First-principles data

Calculations on the Th-Ni-Ga-Al compound Th$_{3}$NiGa$_{2}$Al$_{3}$ (space group P-62m, no. 189) with DFT (r2SCAN) yield a minimum over directions of the r2SCAN phonon-limited resistivity ρ at room temperature of 62.19 μΩ·cm, a resistivity anisotropy ρ$_{max}$/ρ$_{min}$ (r2SCAN) of 1.26, a ρ$_{ph}$(77 K) from Ziman's formula with r2SCAN of 11.15 μΩ·cm, a phonon-limited temperature coefficient of resistivity α (r2SCAN, 300 K) of 0.36 % per K, an electron mean free time in the Drude model at room temperature of 9.0 fs and a ħω_p (r²SCAN) of 2.86 eV.